{"compound": "BaAl2Sn3", "space_group": "P6/mmm, hexagonal", "system": "on the lattice of BaGa2Sn3", "method": "optB88-vdW", "calculated bandgap [eV]": 0.00}
{"compound": "HfZrPt4Ni2", "space_group": "I4/mmm, tetragonal", "method": "sX-LDA", "calculated bandgap [eV]": 0.00}
{"compound": "In3AlSe6", "space_group": "R3", "system": "+1.5% biaxial strain in the (0001) plane", "method": "rev-vdW-DF2", "calculated bandgap [eV]": 0.00}
{"compound": "NaCuC2", "space_group": "P4/mmm, tetragonal", "system": "+1% uniaxial strain along [100]", "method": "GW (G₀W₀@r2SCAN)", "calculated bandgap [eV]": 2.06}